DFT results

A C atom (in C6H19HfN3; bonded to 3 H and N; C-N 1.46 Å; one of 4 alike) of reacted Hf(NMe2)4 (split into C6H19HfN3 (with H from the slab, on Hf and O) and C2H7N (with H from the slab, with no bond to the surface)) on HfO₂(1̄11) (monoclinic, hydroxylated, 2.3 terminal OH + 2.3 bridging OH + 2.3 H₂O per nm²) (0.76 nm⁻² coverage) was studied in HSE06 ΔSCF on r2SCAN+rVV10 geometries (remark: not checked against measurements; other products may be lower), where its core-level C 1s binding-energy shift relative to C bonded to 3 H and N in gaseous Hf(NMe2)4, a mean over 8 such atoms equals -0.98 eV.